Relaxed structures from a DFT study of an As dangling bond (backed by one As, one Ga and one In) near the interface of Al2O3 on As-terminated In0.5Ga0.5As(001)

They can include metastable forms and reference structures, such as a clean host or a free molecule. Learned potentials proposed many of the starting structures, and made any amorphous part.

A reaction's end (Al58As56Ga24H5In24O81S, net moment 1 μB), relaxed in r2SCAN:
249
Lattice="11.849 0 0 0 11.7451 0 -0.5169 -0.4714 31.2563" pbc="T T T"
As 4.1 4.659 0.188
As 1.719 1.422 0.342
As 7.891 2.013 0.261
As 7.915 7.53 0.277
As 10.568 4.767 0.377
H 5.191 5.698 0.423
As 0.604 6.427 0.466
As 3.416 9.304 0.622
As 9.364 9.493 0.629
In 5.702 8.586 1.6
In 11.672 2.77 1.671
In 5.674 2.895 1.673
Ga 2.764 11.412 1.691
Ga 8.4 11.616 1.708
In 11.565 8.528 1.831
Ga 2.555 5.634 1.879
Ga 8.91 5.837 1.87
As 10.011 1.244 3.078
As 4.136 1.266 3.101
As 7.33 4.333 3.142
As 4.096 7.1 3.202
As 1.302 10.086 3.227
As 7.159 10.086 3.24
As 1.372 4.081 3.345
As 10.065 7.204 3.508
Ga 8.657 2.756 4.569
Ga 2.732 8.601 4.644
Ga 2.808 2.673 4.71
In 5.672 5.663 4.712
In 5.649 11.604 4.722
In 11.553 11.553 4.677
In 11.672 5.618 4.81
Ga 8.603 8.688 4.767
As 1.377 1.236 6.139
As 7.321 1.311 6.117
As 4.059 10.09 6.146
As 4.131 4.153 6.189
As 9.983 4.165 6.159
As 1.412 7.161 6.181
As 7.242 7.176 6.177
As 9.998 10.118 6.207
In 11.64 2.731 7.611
Ga 2.759 5.665 7.612
Ga 8.634 5.694 7.607
In 11.627 8.617 7.642
Ga 2.718 11.532 7.641
Ga 8.655 11.601 7.628
In 5.74 2.724 7.666
In 5.669 8.655 7.654
As 4.113 1.249 9.105
As 10.039 1.283 9.089
As 1.376 4.226 9.073
As 7.299 4.246 9.115
As 4.096 7.13 9.086
As 10.005 7.148 9.091
As 1.373 10.081 9.123
As 7.296 10.134 9.093
Ga 2.755 2.763 10.533
Ga 8.699 2.776 10.533
In 5.675 5.696 10.594
In 11.598 5.663 10.557
Ga 2.739 8.575 10.56
Ga 8.659 8.661 10.561
In 5.728 11.569 10.621
In 11.631 11.573 10.575
As 1.369 1.347 12.002
As 7.344 1.367 12.028
As 1.338 7.126 12.018
As 7.279 7.188 12.02
As 4.154 10.006 12.004
As 10.047 10.119 12.048
As 4.099 4.195 12.064
As 10.053 4.164 12.058
Ga 2.775 -0.191 13.315
Ga 8.641 5.676 13.409
Ga 8.743 -0.055 13.487
Ga 2.655 5.63 13.494
In -0.209 8.624 13.518
In -0.179 2.756 13.614
In 5.778 2.808 13.568
In 5.731 8.606 13.614
As 4.124 1.213 14.798
As 1.407 10.221 14.826
As 3.989 7.074 14.945
As 9.951 7.107 14.874
As 7.397 10.242 14.896
As 10.116 1.303 15.15
As 7.307 4.389 15.061
As 1.377 4.212 15.154
Ga 8.767 8.749 16.315
Ga 2.837 8.831 16.277
In 5.616 -0.229 16.381
Ga 2.774 2.485 16.427
Ga 8.695 2.902 16.467
In 11.516 5.761 16.482
In 5.515 5.692 16.59
In -0.099 11.486 16.636
As 0.742 7.949 17.505
As 6.573 7.95 17.512
H 8.423 0.298 17.73
As 2.119 0.548 17.803
As 7.32 1.339 17.769
As 4.561 3.482 17.764
As 10.624 9.433 17.929
As 4.653 9.574 17.866
As 9.989 4.497 18.245
H 1.06 7.651 18.957
Al 3.027 3.976 19.444
O 9.64 -0.225 19.724
O 1.427 4.69 19.745
O 6.901 5.909 19.824
Al -0.144 3.769 19.857
Al 6.941 7.862 19.904
O 0.029 1.983 19.964
Al 8.654 5.723 19.973
Al 1.6 1.075 20.097
Al 7.505 1.758 20.191
O 6.971 9.641 20.155
O 4.57 0.391 20.285
O 8.794 7.499 20.403
Al 10.436 1.063 20.491
O 9.171 2.35 20.512
Al 8.37 10.684 20.505
O 3.848 5.186 20.555
Al 5.667 10.853 20.608
Al 4.541 2.005 20.732
O 2.77 2.52 20.654
O 6.148 2.824 20.694
Al 5.502 5.771 20.883
O 7.169 0.183 20.954
Al 2.151 5.868 21.038
O 5.48 7.54 21.079
O 1.173 -0.087 21.309
O 2.656 7.545 21.392
O 11.172 3.903 21.577
O 8.774 4.976 21.602
O 0.41 6.418 21.601
Al 9.878 8.265 21.656
O -0.279 8.927 21.85
O 9.155 9.887 21.872
Al 9.38 3.341 22.007
Al 4.163 8.35 21.992
O 4.768 10.065 21.986
O 10.531 0.742 22.264
Al 6.228 3.352 22.449
O 6.28 5.155 22.406
Al 1.106 7.883 22.386
Al 0.677 10.435 22.398
O 4.458 2.688 22.476
O 2.012 4.784 22.493
O 7.842 2.572 22.639
Al 0.21 5.013 22.631
Al 2.744 3.214 22.72
Al 7.976 5.921 22.924
O 9.34 7.182 22.991
O 1.972 9.42 23.017
Al 9.767 10.858 23.223
Al 11.45 1.824 23.337
O 1.269 2.439 23.29
Al 4.845 11.002 23.549
O 5.944 0.769 23.728
O 10.15 3.001 23.66
O 4.133 7.739 23.692
O 11.432 10.76 23.844
O 8.519 0.051 24.016
Al 7.523 1.508 24.019
O 3.582 0.541 24.071
O 1.25 7.332 24.093
O 7.141 7.082 24.215
O 6.167 3.169 24.299
O -0.383 5.192 24.321
O 6.178 10.023 24.335
Al 4.682 1.963 24.398
O 8.367 4.874 24.393
Al 2.615 8.602 24.549
O 9.09 9.469 24.511
O 3.265 3.32 24.587
Al 8.857 7.748 24.622
Al 5.436 7.21 24.747
O 3.819 9.992 24.808
Al 10.004 4.268 24.901
Al 7.747 10.474 24.949
O 0.009 1.403 25.013
Al 6.721 4.648 25.095
Al 1.551 2.406 25.186
O 5.159 5.505 25.226
Al 0.843 6.107 25.326
Al -0.106 -0.278 25.458
Al 3.055 -0.277 25.617
O 7.948 1.662 25.826
Al 3.643 4.655 25.757
O 1.42 10.714 25.827
O 2.512 5.931 25.921
O 9.617 7.063 25.99
Al 5.347 9.863 25.958
O 2.501 1.319 26.243
O 4.992 1.967 26.223
O 1.02 3.723 26.203
O 5.36 8.105 26.28
O 2.309 8.456 26.312
O 9.903 3.441 26.456
O 10.428 0.065 26.609
O 7.116 10.264 26.573
Al 9.574 1.639 26.662
O 6.845 4.098 26.737
Al 6.597 2.336 26.753
O 0.344 6.733 26.931
O 4.424 11.111 26.858
Al 10.65 7.625 27.266
Al 1.231 9.607 27.315
O 3.598 3.9 27.393
O 11.242 9.305 27.359
Al 3.562 2.088 27.459
Al 2.213 7.016 27.462
Al 1.136 3.699 27.939
Al 5.266 7.625 28.01
O 3.887 6.544 28.238
Al 7.71 10.059 28.234
O 0.719 11.239 28.222
Al 9.729 3.727 28.304
Al 6.786 4.833 28.335
O 6.636 6.569 28.349
Al 10.772 10.86 28.258
O 9.398 1.973 28.423
O 6.915 2.072 28.435
O 8.376 8.491 28.424
O 1.933 2.206 28.549
O 1.858 8.483 28.649
Al 4.8 11.247 28.612
O 9.018 11.186 28.637
O -0.457 4.142 28.66
O 8.495 4.925 28.745
O 1.738 5.314 28.675
O 4.468 1.373 28.843
O 10.355 6.79 28.832
O 4.783 9.15 28.77
Al 3.661 4.902 28.942
O 6.557 11.214 28.99
Al 8.438 6.853 29.055
Al 1.746 0.524 29.249
Al 8.001 0.829 29.193
O 5.444 4.125 29.23
Al -0.039 5.78 29.283
O 3.107 11.045 29.261
Al 3.159 9.271 29.583
Al 5.663 2.372 29.694
H 9.081 9.167 30.416
H 0.334 9.89 30.62
S 11.097 10.687 30.633

A reaction's end (Al58As56Ga24H5In24O81S, net moment 1 μB), relaxed in r2SCAN:
249
Lattice="11.849 0 0 0 11.7451 0 -0.5169 -0.4714 31.2563" pbc="T T T"
As 7.925 2.149 0.227
As 4.107 4.722 0.203
As 7.986 7.546 0.23
H 0.181 0.311 0.253
As 1.375 1.228 0.34
As 10.63 4.87 0.396
H 5.243 5.72 0.391
As 0.617 6.578 0.523
As 9.559 9.79 0.492
As 3.476 9.351 0.627
In 5.821 8.677 1.504
Ga 8.623 0.075 1.694
In 5.713 2.942 1.674
Ga 2.762 11.418 1.716
In 11.718 2.959 1.78
Ga 8.902 5.886 1.836
Ga 2.609 5.789 1.883
In 11.467 8.65 1.97
As 4.147 1.309 3.067
As 7.318 10.178 3.125
As 10.094 1.417 3.179
As 7.352 4.385 3.156
As 4.193 7.221 3.183
As 1.337 10.125 3.282
As 1.483 4.213 3.378
As 10.035 7.193 3.548
Ga 8.682 2.86 4.636
In 5.732 11.635 4.63
Ga 2.865 2.727 4.72
In 5.704 5.739 4.71
Ga 2.805 8.665 4.665
In 11.611 11.634 4.714
In 11.717 5.683 4.841
Ga 8.632 8.757 4.762
As 7.338 1.356 6.108
As 4.139 10.171 6.131
As 1.429 1.314 6.163
As 4.178 4.217 6.194
As 10.026 4.248 6.207
As 1.463 7.23 6.192
As 7.272 7.247 6.185
As 10.035 10.179 6.206
Ga 8.679 -0.092 7.626
In 11.673 2.786 7.639
Ga 2.792 5.717 7.62
Ga 8.668 5.776 7.628
In 11.664 8.682 7.646
Ga 2.781 11.595 7.639
In 5.775 2.775 7.669
In 5.701 8.715 7.664
As 4.152 1.309 9.12
As 10.063 1.328 9.095
As 1.411 4.282 9.09
As 7.333 4.301 9.117
As 4.128 7.183 9.091
As 10.043 7.219 9.107
As 1.42 10.142 9.118
As 7.33 10.186 9.104
Ga 2.782 2.811 10.546
Ga 8.724 2.824 10.538
In 5.758 -0.129 10.629
In 11.661 -0.13 10.575
In 5.701 5.74 10.597
In 11.621 5.712 10.565
Ga 2.765 8.623 10.562
Ga 8.689 8.716 10.576
As 1.39 1.389 12.007
As 7.369 1.413 12.037
As 1.362 7.174 12.022
As 7.304 7.23 12.024
As 4.18 10.05 12.008
As 4.123 4.243 12.074
As 10.076 4.21 12.064
As 10.077 10.167 12.06
Ga 2.792 -0.156 13.316
Ga 8.656 5.713 13.418
Ga 8.763 -0.015 13.495
Ga 2.67 5.672 13.496
In -0.191 8.657 13.527
In -0.165 2.792 13.618
In 5.793 2.844 13.574
In 5.75 8.64 13.616
As 4.138 1.244 14.8
As 1.426 10.253 14.831
As 4.004 7.111 14.948
As 9.968 7.139 14.885
As 7.416 10.274 14.9
As 7.318 4.421 15.068
As 10.128 1.34 15.157
As 1.391 4.248 15.154
Ga 8.784 8.782 16.325
Ga 2.848 8.858 16.284
In 5.627 -0.203 16.379
Ga 2.782 2.516 16.422
Ga 8.7 2.93 16.474
In 11.526 5.783 16.492
In -0.09 -0.234 16.633
In 5.516 5.715 16.591
As 0.756 7.97 17.511
As 6.583 7.971 17.511
H 8.426 0.323 17.736
As 2.123 0.578 17.799
As 7.32 1.362 17.769
As 4.563 3.502 17.765
As 10.643 9.459 17.94
As 4.669 9.6 17.872
As 9.982 4.501 18.238
H 1.085 7.68 18.962
Al 3.002 3.95 19.439
O 9.605 -0.256 19.741
O 1.401 4.662 19.739
Al -0.171 3.74 19.849
O 6.875 5.892 19.814
Al 6.917 7.843 19.904
O -0.005 1.953 19.966
Al 8.63 5.705 19.964
Al 1.571 1.053 20.096
Al 7.468 1.742 20.196
O 6.941 9.615 20.18
O 4.52 0.363 20.306
O 8.771 7.479 20.396
Al 10.405 1.034 20.502
O 9.14 2.323 20.516
Al 8.331 10.665 20.524
O 3.816 5.164 20.556
Al 5.624 10.825 20.607
O 2.737 2.5 20.662
O 6.104 2.8 20.702
Al 4.502 1.975 20.754
O 7.125 0.166 20.949
Al 5.473 5.745 20.87
Al 2.123 5.844 21.031
O 5.452 7.514 21.074
O 1.14 -0.117 21.3
O 2.63 7.524 21.392
O 11.134 3.881 21.565
O 8.739 4.954 21.591
O 0.381 6.399 21.58
Al 9.845 8.242 21.654
O -0.313 8.902 21.851
O 9.119 9.86 21.887
Al 9.344 3.32 22.003
Al 4.141 8.323 21.991
O 4.736 10.039 21.999
O 10.5 0.71 22.277
O 6.244 5.131 22.398
Al 1.078 7.858 22.378
Al 0.64 10.412 22.395
O 4.416 2.665 22.49
Al 6.187 3.33 22.455
O 1.97 4.755 22.485
O 7.802 2.547 22.636
Al 0.17 4.996 22.608
Al 2.699 3.187 22.725
Al 7.934 5.895 22.91
O 9.292 7.16 22.985
O 1.929 9.397 23.027
Al 9.729 10.823 23.24
O 1.229 2.401 23.306
Al 11.406 1.799 23.353
Al 4.804 10.98 23.563
O 5.898 0.752 23.729
O 10.11 2.979 23.654
O 4.106 7.719 23.694
O 11.402 10.728 23.852
O 8.476 0.015 24.022
Al 7.484 1.475 24.011
O 3.539 0.521 24.091
O 1.242 7.279 24.069
O 7.095 7.05 24.218
O 6.125 3.154 24.304
O 11.433 5.163 24.296
Al 4.638 1.947 24.405
O 8.328 4.846 24.371
O 6.141 10.015 24.365
Al 2.588 8.563 24.542
O 9.047 9.433 24.536
O 3.219 3.299 24.594
Al 8.806 7.711 24.62
Al 5.395 7.186 24.761
O 3.771 9.973 24.825
Al 9.965 4.259 24.886
O -0.047 1.383 25.039
Al 7.714 10.45 24.987
Al 6.69 4.635 25.09
Al 1.51 2.386 25.197
O 5.124 5.48 25.238
Al 0.839 6.041 25.293
Al -0.161 -0.308 25.462
Al 3.018 -0.29 25.639
O 7.902 1.647 25.812
Al 3.618 4.617 25.774
O 2.501 5.904 25.915
O 1.372 10.735 25.903
O 9.555 6.969 25.967
Al 5.306 9.851 25.979
O 4.94 1.973 26.234
O 0.977 3.716 26.2
O 2.456 1.309 26.265
O 5.31 8.09 26.288
O 2.252 8.432 26.297
O 9.867 3.421 26.435
O 10.318 -0.003 26.56
Al 9.528 1.614 26.642
O 7.074 10.247 26.611
Al 6.557 2.33 26.738
O 6.822 4.09 26.734
O 0.32 6.681 26.869
O 4.393 11.117 26.864
Al 10.634 7.532 27.198
O 11.187 9.235 27.214
Al 1.159 9.557 27.298
O 3.52 3.873 27.42
Al 2.156 6.982 27.446
Al 3.515 2.062 27.49
Al 1.095 3.685 27.941
Al 5.203 7.618 28.018
O 3.83 6.531 28.238
Al 10.621 10.72 28.157
Al 9.687 3.716 28.271
Al 6.751 4.837 28.329
O 6.589 6.573 28.343
Al 7.642 10.043 28.291
O 0.505 11.195 28.31
O 6.863 2.041 28.412
O 9.352 1.963 28.397
O 8.357 8.492 28.439
O 1.855 2.169 28.574
O 1.781 8.453 28.633
Al 4.734 11.239 28.627
O 11.347 4.109 28.666
O 8.464 4.92 28.732
O 1.68 5.294 28.696
O 8.961 11.184 28.665
O 10.351 6.76 28.808
O 4.696 9.151 28.759
O 4.422 1.363 28.882
Al 3.617 4.896 28.96
O 6.49 11.199 29.033
Al 8.394 6.854 29.063
Al 1.602 0.491 29.234
Al 7.959 0.838 29.2
O 5.405 4.116 29.203
O 2.985 11.045 29.193
Al -0.085 5.717 29.369
Al 3.062 9.273 29.568
Al 5.643 2.375 29.689
H 10.765 8.356 29.852
S 10.965 9.606 30.32

A reaction's end (Al58As56Ga24H5In24O81S, net moment 1 μB), relaxed in r2SCAN:
249
Lattice="11.849 0 0 0 11.7451 0 -0.5169 -0.4714 31.2563" pbc="T T T"
H 0.342 0.148 0.092
As 7.91 2.158 0.219
As 4.092 4.684 0.186
As 7.949 7.417 0.198
As 1.393 1.238 0.324
As 10.625 4.834 0.39
H 5.213 5.7 0.381
As 9.595 9.826 0.357
As 0.597 6.55 0.486
As 3.844 9.719 0.621
H 2.864 8.648 1.014
Ga 8.674 0.048 1.631
In 5.73 2.946 1.654
In 5.975 8.504 1.654
In 11.704 2.915 1.763
Ga 2.567 5.716 1.847
Ga 8.912 5.852 1.833
Ga 2.701 11.576 1.846
In 11.419 8.657 1.857
As 4.191 1.35 3.126
As 7.369 10.185 3.141
As 10.082 1.402 3.179
As 7.359 4.369 3.162
As 4.153 7.174 3.166
As 1.322 10.085 3.239
As 1.459 4.182 3.377
As 10.052 7.205 3.516
Ga 8.689 2.85 4.645
In 5.761 11.608 4.643
Ga 2.867 2.745 4.744
In 5.72 5.73 4.705
Ga 2.806 8.667 4.659
In 11.618 11.622 4.69
In 11.707 5.688 4.821
Ga 8.661 8.753 4.762
As 7.348 1.347 6.117
As 4.142 10.162 6.127
As 1.432 1.299 6.154
As 4.186 4.231 6.202
As 10.032 4.249 6.205
As 1.467 7.221 6.178
As 7.281 7.249 6.175
As 10.058 10.174 6.208
Ga 8.695 -0.099 7.628
In 11.676 2.778 7.63
Ga 2.794 5.722 7.625
Ga 8.669 5.771 7.626
In 11.678 8.673 7.647
Ga 2.783 11.59 7.637
In 5.781 2.77 7.669
In 5.707 8.705 7.662
As 4.154 1.305 9.115
As 10.071 1.325 9.095
As 1.414 4.275 9.083
As 7.337 4.297 9.117
As 4.133 7.182 9.094
As 10.046 7.214 9.103
As 1.428 10.136 9.119
As 7.337 10.18 9.098
Ga 2.784 2.807 10.543
Ga 8.727 2.819 10.539
In 5.763 -0.134 10.625
In 11.666 -0.136 10.575
In 5.704 5.734 10.599
In 11.623 5.704 10.562
Ga 2.771 8.62 10.567
Ga 8.693 8.711 10.575
As 1.394 1.385 12.006
As 7.372 1.407 12.036
As 1.363 7.167 12.019
As 7.308 7.226 12.022
As 4.186 10.047 12.008
As 4.125 4.236 12.072
As 10.078 4.205 12.064
As 10.08 10.162 12.059
Ga 2.795 -0.16 13.316
Ga 8.657 5.707 13.419
Ga 8.765 -0.021 13.495
Ga 2.671 5.665 13.496
In -0.189 8.649 13.526
In -0.164 2.785 13.619
In 5.794 2.837 13.575
In 5.754 8.635 13.617
As 4.139 1.239 14.801
As 1.428 10.247 14.827
As 4.006 7.106 14.944
As 9.97 7.134 14.885
As 7.418 10.269 14.9
As 7.318 4.415 15.067
As 10.128 1.334 15.157
As 1.39 4.242 15.154
Ga 8.784 8.775 16.326
Ga 2.849 8.852 16.281
In 5.629 -0.207 16.38
Ga 2.78 2.509 16.424
Ga 8.699 2.924 16.477
In 11.524 5.776 16.495
In -0.09 -0.242 16.632
In 5.515 5.709 16.592
As 0.757 7.963 17.509
As 6.582 7.964 17.51
H 8.425 0.317 17.738
As 2.121 0.57 17.801
As 7.32 1.356 17.771
As 4.557 3.5 17.767
As 10.644 9.452 17.94
As 4.668 9.594 17.868
As 9.978 4.493 18.238
H 1.083 7.675 18.961
Al 2.995 3.946 19.442
O 9.597 -0.267 19.739
O 1.393 4.656 19.74
O 6.866 5.886 19.815
Al -0.177 3.73 19.853
Al 6.909 7.835 19.906
O -0.01 1.943 19.967
Al 8.621 5.697 19.965
Al 1.566 1.043 20.1
Al 7.464 1.735 20.201
O 6.932 9.607 20.18
O 4.516 0.357 20.3
O 8.764 7.471 20.394
Al 10.4 1.021 20.503
O 9.138 2.313 20.515
Al 8.324 10.656 20.527
O 3.807 5.159 20.558
Al 5.617 10.818 20.607
O 2.732 2.492 20.659
O 6.097 2.793 20.7
Al 4.495 1.968 20.754
O 7.118 0.157 20.949
Al 5.465 5.739 20.873
Al 2.112 5.838 21.036
O 5.441 7.508 21.074
O 1.138 -0.127 21.306
O 2.616 7.518 21.394
O 11.127 3.875 21.565
O 8.732 4.943 21.59
O 0.37 6.39 21.59
Al 9.839 8.232 21.654
O -0.322 8.895 21.854
O 9.111 9.849 21.887
Al 9.34 3.31 22.004
Al 4.127 8.316 21.991
O 4.722 10.032 21.994
O 10.497 0.692 22.275
O 6.239 5.123 22.397
Al 1.066 7.85 22.389
Al 0.63 10.405 22.404
O 4.41 2.657 22.488
Al 6.182 3.322 22.454
O 1.964 4.748 22.487
O 7.796 2.537 22.632
Al 0.163 4.984 22.615
Al 2.691 3.18 22.729
Al 7.932 5.884 22.912
O 9.287 7.151 22.983
O 1.917 9.387 23.035
Al 9.72 10.804 23.248
O 1.217 2.399 23.303
Al 11.399 1.778 23.357
Al 4.794 10.971 23.558
O 5.893 0.742 23.729
O 10.105 2.963 23.653
O 4.092 7.711 23.692
O 11.39 10.715 23.863
O 8.466 0.006 24.018
Al 7.481 1.469 24.012
O 3.531 0.512 24.083
O 1.223 7.274 24.084
O 7.091 7.037 24.214
O 6.122 3.144 24.302
O 11.423 5.15 24.303
Al 4.632 1.937 24.4
O 8.325 4.834 24.371
O 6.127 9.999 24.352
O 9.029 9.427 24.534
O 3.213 3.291 24.589
Al 8.802 7.705 24.618
Al 2.574 8.555 24.553
Al 5.39 7.179 24.749
O 3.759 9.964 24.823
Al 9.958 4.237 24.891
O -0.047 1.361 25.036
Al 7.695 10.445 24.981
Al 6.684 4.629 25.087
Al 1.494 2.378 25.195
O 5.116 5.474 25.226
Al 0.82 6.032 25.309
Al -0.176 -0.328 25.484
Al 3.002 -0.297 25.631
O 7.902 1.635 25.813
Al 3.61 4.616 25.76
O 2.491 5.901 25.912
O 1.367 10.726 25.907
O 9.562 6.973 25.961
Al 5.291 9.843 25.971
O 4.935 1.959 26.227
O 0.971 3.713 26.197
O 2.45 1.304 26.256
O 5.303 8.082 26.273
O 2.246 8.426 26.315
O 9.866 3.401 26.44
O 10.333 -0.004 26.599
O 7.042 10.26 26.602
Al 9.524 1.593 26.665
Al 6.553 2.321 26.727
O 6.812 4.078 26.727
O 0.314 6.672 26.898
O 4.375 11.109 26.859
Al 10.623 7.546 27.207
O 11.186 9.239 27.194
Al 1.144 9.553 27.311
O 3.519 3.87 27.404
Al 2.159 6.967 27.45
Al 3.508 2.064 27.472
Al 1.089 3.683 27.94
Al 5.222 7.596 27.997
O 3.838 6.524 28.235
Al 10.616 10.677 28.242
Al 9.688 3.711 28.274
Al 6.752 4.817 28.328
O 6.598 6.547 28.307
Al 7.614 10.047 28.281
O 0.534 11.152 28.339
O 6.854 2.035 28.402
O 9.347 1.963 28.417
O 8.295 8.485 28.419
O 1.849 2.163 28.561
O 8.924 11.19 28.635
Al 4.737 11.274 28.607
O 11.348 4.116 28.664
O 8.456 4.892 28.738
O 1.688 5.294 28.682
O 1.793 8.435 28.656
O 4.714 9.123 28.748
O 10.302 6.734 28.774
O 4.411 1.373 28.871
Al 3.619 4.885 28.942
Al 8.405 6.846 29.027
O 6.467 11.203 29.041
Al 1.619 0.486 29.234
Al 7.956 0.842 29.196
O 5.392 4.111 29.197
O 3.013 11.04 29.205
Al -0.103 5.754 29.313
Al 3.089 9.268 29.503
Al 5.64 2.376 29.681
S 10.891 9.626 30.316
